DFT results

Task: estimate the r2SCAN result for D03 Fe3Ge.
Answer: ħω_p 6.16 eV, root-mean-square Fermi velocity 5.01 ×10⁵ m/s, λ × ρ0 8.09 ×10⁻¹⁶ Ω m² and transport spin polarisation 69 %

Q: What does r2SCAN give for Pt5AgSi (P4/mmm)?
A: The ħω_p is 5.92 eV, the root-mean-square Fermi velocity is 5.43 ×10⁵ m/s, the λ × ρ0 is 8.53 ×10⁻¹⁶ Ω m², the minimum plasma frequency is 5.75 eV, the maximum plasma frequency is 6.01 eV and the ρλ along the most favorable axis is 8.23 ×10⁻¹⁶ Ω m².

Q: What does r2SCAN give for La2MgNi4Si3 (P-4m2)?
A: The ħω_p is 3.75 eV, the root-mean-square Fermi velocity is 4.17 ×10⁵ m/s, the λ × ρ0 is 15.3 ×10⁻¹⁶ Ω m², the minimum plasma frequency is 2.59 eV, the maximum plasma frequency is 4.21 eV and the ρλ along the most favorable axis is 12.3 ×10⁻¹⁶ Ω m².

Q: What does r2SCAN+rVV10 give for GaGeTe3 (Cmc21)?
A: The ħω_p is 2.20 eV, the root-mean-square Fermi velocity is 3.37 ×10⁵ m/s, the λ × ρ0 is 38.3 ×10⁻¹⁶ Ω m², the minimum plasma frequency is 1.72 eV, the maximum plasma frequency is 2.60 eV and the ρλ along the most favorable axis is 27.3 ×10⁻¹⁶ Ω m².

Q: What does r2SCAN+rVV10 give for Nb2MoSe6 (C2/m)?
A: The ħω_p is 1.69 eV, the root-mean-square Fermi velocity is 2.89 ×10⁵ m/s, the λ × ρ0 is 54.7 ×10⁻¹⁶ Ω m², the minimum plasma frequency is 0.98 eV, the maximum plasma frequency is 2.46 eV and the ρλ along the most favorable axis is 28.9 ×10⁻¹⁶ Ω m².

Task: estimate the r2SCAN+rVV10 result for PrAs (P4/mmm).
Answer: ħω_p 3.82 eV, root-mean-square Fermi velocity 7.18 ×10⁵ m/s, λ × ρ0 25.8 ×10⁻¹⁶ Ω m², minimum plasma frequency 2.56 eV, maximum plasma frequency 5.53 eV and ρλ along the most favorable axis 13.2 ×10⁻¹⁶ Ω m²

Q: What does r2SCAN give for La2Ag4Zn3Ga (P-4m2)?
A: The ħω_p is 3.93 eV, the root-mean-square Fermi velocity is 4.23 ×10⁵ m/s, the λ × ρ0 is 14.6 ×10⁻¹⁶ Ω m², the minimum plasma frequency is 2.99 eV, the maximum plasma frequency is 4.32 eV and the ρλ along the most favorable axis is 11.9 ×10⁻¹⁶ Ω m².

Q: What does r2SCAN give for LaRh3GeB (Cmcm)?
A: The ħω_p is 2.53 eV, the root-mean-square Fermi velocity is 3.83 ×10⁵ m/s, the λ × ρ0 is 30.5 ×10⁻¹⁶ Ω m², the minimum plasma frequency is 2.08 eV, the maximum plasma frequency is 2.78 eV and the ρλ along the most favorable axis is 25.1 ×10⁻¹⁶ Ω m².

Q: What does r2SCAN give for Li2HfPd2 (I4/mmm)?
A: The ħω_p is 4.79 eV, the root-mean-square Fermi velocity is 5.66 ×10⁵ m/s, the λ × ρ0 is 13.0 ×10⁻¹⁶ Ω m², the minimum plasma frequency is 4.30 eV, the maximum plasma frequency is 5.02 eV and the ρλ along the most favorable axis is 12.7 ×10⁻¹⁶ Ω m².

Task: estimate the r2SCAN result for Y2RuAu (P4/mmm).
Answer: ħω_p 5.66 eV, root-mean-square Fermi velocity 7.26 ×10⁵ m/s, λ × ρ0 11.5 ×10⁻¹⁶ Ω m², minimum plasma frequency 5.36 eV, maximum plasma frequency 5.80 eV and ρλ along the most favorable axis 10.8 ×10⁻¹⁶ Ω m²

Q: What does r2SCAN give for Ca2UHfN4 (P2/m)?
A: The ħω_p is 2.43 eV, the root-mean-square Fermi velocity is 3.48 ×10⁵ m/s, the λ × ρ0 is 30.4 ×10⁻¹⁶ Ω m², the minimum plasma frequency is 1.96 eV, the maximum plasma frequency is 2.75 eV and the ρλ along the most favorable axis is 25.8 ×10⁻¹⁶ Ω m².

Task: estimate the r2SCAN result for Nb7Rh (R-3m).
Answer: ħω_p 5.71 eV, root-mean-square Fermi velocity 5.46 ×10⁵ m/s, λ × ρ0 8.94 ×10⁻¹⁶ Ω m², minimum plasma frequency 5.62 eV, maximum plasma frequency 5.76 eV and ρλ along the most favorable axis 8.88 ×10⁻¹⁶ Ω m²

Q: What does r2SCAN give for Y4MgAg5 (P4/mmm)?
A: The ħω_p is 4.48 eV, the root-mean-square Fermi velocity is 5.48 ×10⁵ m/s, the λ × ρ0 is 14.5 ×10⁻¹⁶ Ω m², the minimum plasma frequency is 4.11 eV, the maximum plasma frequency is 4.66 eV and the ρλ along the most favorable axis is 13.3 ×10⁻¹⁶ Ω m².

Task: estimate the r2SCAN+rVV10 result for K3In2Bi2 (Immm).
Answer: ħω_p 1.77 eV, root-mean-square Fermi velocity 4.48 ×10⁵ m/s, λ × ρ0 73.7 ×10⁻¹⁶ Ω m², minimum plasma frequency 0.82 eV, maximum plasma frequency 2.36 eV and ρλ along the most favorable axis 37.2 ×10⁻¹⁶ Ω m²

Q: What does r2SCAN give for Sc5Rh4In (P4/mmm)?
A: The ħω_p is 3.76 eV, the root-mean-square Fermi velocity is 4.68 ×10⁵ m/s, the λ × ρ0 is 18.1 ×10⁻¹⁶ Ω m², the minimum plasma frequency is 3.58 eV, the maximum plasma frequency is 4.10 eV and the ρλ along the most favorable axis is 15.1 ×10⁻¹⁶ Ω m².

Task: estimate the r2SCAN result for Sc4RhZn3 (Pmmm).
Answer: ħω_p 4.31 eV, root-mean-square Fermi velocity 4.34 ×10⁵ m/s, λ × ρ0 12.2 ×10⁻¹⁶ Ω m², minimum plasma frequency 3.72 eV, maximum plasma frequency 4.90 eV and ρλ along the most favorable axis 10.1 ×10⁻¹⁶ Ω m²

Task: estimate the r2SCAN result for ScMg14In (P4/mmm).
Answer: ħω_p 5.33 eV, root-mean-square Fermi velocity 6.78 ×10⁵ m/s, λ × ρ0 12.6 ×10⁻¹⁶ Ω m², minimum plasma frequency 5.16 eV, maximum plasma frequency 5.65 eV and ρλ along the most favorable axis 11.4 ×10⁻¹⁶ Ω m²

Task: estimate the r2SCAN result for La3Au4Zn2 (C2/m).
Answer: ħω_p 3.90 eV, root-mean-square Fermi velocity 4.34 ×10⁵ m/s, λ × ρ0 16.5 ×10⁻¹⁶ Ω m², minimum plasma frequency 3.24 eV, maximum plasma frequency 4.26 eV and ρλ along the most favorable axis 14.2 ×10⁻¹⁶ Ω m²

Task: estimate the r2SCAN result for CePuH4 (P4/mmm).
Answer: ħω_p 0.74 eV, root-mean-square Fermi velocity 1.40 ×10⁵ m/s, λ × ρ0 163 ×10⁻¹⁶ Ω m², minimum plasma frequency 0.70 eV, maximum plasma frequency 0.76 eV and ρλ along the most favorable axis 160 ×10⁻¹⁶ Ω m²

Q: What does r2SCAN give for ScAuZn2 (Fm-3m)?
A: The ħω_p is 4.86 eV, the root-mean-square Fermi velocity is 7.22 ×10⁵ m/s and the λ × ρ0 is 15.3 ×10⁻¹⁶ Ω m².

Task: estimate the r2SCAN result for TaRuRhIr (Pmmm).
Answer: ħω_p 5.99 eV, root-mean-square Fermi velocity 5.32 ×10⁵ m/s, λ × ρ0 7.99 ×10⁻¹⁶ Ω m², minimum plasma frequency 5.48 eV, maximum plasma frequency 6.55 eV and ρλ along the most favorable axis 6.98 ×10⁻¹⁶ Ω m²

Q: What does r2SCAN give for Ti4Ir7Si6 (Im-3m)?
A: The ħω_p is 2.07 eV, the root-mean-square Fermi velocity is 2.94 ×10⁵ m/s and the λ × ρ0 is 34.0 ×10⁻¹⁶ Ω m².

Q: What does r2SCAN give for CuFeSe4 (P2/m)?
A: The ħω_p is 3.60 eV, the root-mean-square Fermi velocity is 5.41 ×10⁵ m/s, the λ × ρ0 is 21.7 ×10⁻¹⁶ Ω m², the minimum plasma frequency is 3.18 eV, the maximum plasma frequency is 3.93 eV and the ρλ along the most favorable axis is 18.5 ×10⁻¹⁶ Ω m².

Task: estimate the r2SCAN result for Mg3Ru2PtSn3 (P-62m).
Answer: ħω_p 3.67 eV, root-mean-square Fermi velocity 4.81 ×10⁵ m/s, λ × ρ0 18.5 ×10⁻¹⁶ Ω m², minimum plasma frequency 3.30 eV, maximum plasma frequency 3.85 eV and ρλ along the most favorable axis 17.5 ×10⁻¹⁶ Ω m²

Q: What does r2SCAN give for Eu2Os2Si2B (C2/m)?
A: The ħω_p is 2.11 eV, the root-mean-square Fermi velocity is 1.86 ×10⁵ m/s, the λ × ρ0 is 22.9 ×10⁻¹⁶ Ω m², the minimum plasma frequency is 1.58 eV, the maximum plasma frequency is 2.63 eV and the ρλ along the most favorable axis is 15.3 ×10⁻¹⁶ Ω m².

Task: estimate the r2SCAN result for Au8Zn2Ge (Cm).
Answer: ħω_p 5.34 eV, root-mean-square Fermi velocity 8.69 ×10⁵ m/s, λ × ρ0 15.7 ×10⁻¹⁶ Ω m², minimum plasma frequency 4.59 eV, maximum plasma frequency 5.78 eV and ρλ along the most favorable axis 13.7 ×10⁻¹⁶ Ω m²

Task: estimate the r2SCAN result for Ca5YGa6 (Immm).
Answer: ħω_p 4.65 eV, root-mean-square Fermi velocity 6.65 ×10⁵ m/s, λ × ρ0 16.1 ×10⁻¹⁶ Ω m², minimum plasma frequency 4.25 eV, maximum plasma frequency 5.00 eV and ρλ along the most favorable axis 14.7 ×10⁻¹⁶ Ω m²

Task: estimate the r2SCAN result for Zr3Rh4 (R-3).
Answer: ħω_p 2.45 eV, root-mean-square Fermi velocity 2.49 ×10⁵ m/s, λ × ρ0 22.7 ×10⁻¹⁶ Ω m², minimum plasma frequency 2.38 eV, maximum plasma frequency 2.57 eV and ρλ along the most favorable axis 21.8 ×10⁻¹⁶ Ω m²

Task: estimate the r2SCAN result for MgNiSn (F-43m).
Answer: ħω_p 7.07 eV, root-mean-square Fermi velocity 8.45 ×10⁵ m/s and λ × ρ0 8.45 ×10⁻¹⁶ Ω m²

Task: estimate the r2SCAN result for NbFe4Ag (F-43m).
Answer: ħω_p 3.52 eV, root-mean-square Fermi velocity 2.56 ×10⁵ m/s, λ × ρ0 12.1 ×10⁻¹⁶ Ω m² and transport spin polarisation 15 %

Q: What does r2SCAN give for Fe2AlSi (Pm-3m)?
A: The ħω_p is 4.86 eV, the root-mean-square Fermi velocity is 3.90 ×10⁵ m/s, the λ × ρ0 is 9.16 ×10⁻¹⁶ Ω m² and the transport spin polarisation is -8 %.

Task: estimate the r2SCAN result for Ni2Zn2Ga (C2/m).
Answer: ħω_p 6.25 eV, root-mean-square Fermi velocity 8.04 ×10⁵ m/s, λ × ρ0 10.4 ×10⁻¹⁶ Ω m², minimum plasma frequency 4.59 eV, maximum plasma frequency 7.42 eV and ρλ along the most favorable axis 7.55 ×10⁻¹⁶ Ω m²